Simulation summary

Within HSE06@PBE, the (11-20) face of In2AlSb3 (space group P3m1, #156) (d_slab = 6.8 Å) is found to have a computed smallest direct gap of 0.974 eV.